Computed values

## niobium disulphide, freestanding sheet, 180°-twisted bilayer with S in the hollow position
LDA+SOC results
density of states within about 0.2 eV of the Fermi level: 0.820 states/eV per atom

## tantalum(IV) sulfide, freestanding sheet, 180°-twisted bilayer with S in the hollow position
MS2 results
density of states within about 0.2 eV of the Fermi level: 0.737 states/eV per atom